First-principles data

At the r2SCAN+rVV10 level, the reaction BCl3(g) + H* → BCl2* + HCl(g) (exchange with a surface group; the two bonds swap partners) at a surface Si atom that is rebonded to a step on H-passivated Si(001)-(2×1) with rebonded SB step edges (4.73 nm² surface cell) shows a length of the new B-Si bond in the product of 2.00 Å.